Computed values

Si2GeO6 [Ima2] was studied in MS2 (remark: doubtful: it includes the strain energy of another functional's geometry), where its mixing enthalpy with respect to Ibam SiO2 and Ibam GeO2 equals 5.387 meV atom⁻¹.